{"formula": "AlIn₂ScO₆", "sg": "No. 146", "case": "In_Al⁰, 40-atom host supercell, chemical potentials taken from the elemental phases", "xc": "SevenNet-l3i5+D3(BJ) (machine-learned potential)", "ΔEf [eV]": 3.98}
{"formula": "ZnCdTe₂ (112̄0)", "sg": "No. 156", "case": "thickness t = 4.5 Å", "xc": "HSE06@PBE", "VBM depth below vacuum [eV]": 6.12}